DFT results

Ru substituted for Si at the (211) twin boundary of C11b-type WSi2, substituting for Si 0.7 Å from the boundary plane, one solute atom per 0.85 nm² / r2SCAN meta-GGA (remark: not checked against measurements) / ΔE_seg from a substitutional site in bulk WSi2 (negative = attractive): -1.68 eV